Computed values

According to AM05, Na2Li2ZrS2O2 (space group C2/m) (remark: doubtful: it includes the strain energy of another functional's geometry) has a Na$_{2}$Li$_{2}$ZrO$_{4}$–Na$_{2}$Li$_{2}$ZrS$_{4}$ mixing energy (C2/m endmembers as reference) of 47.24 meV per atom.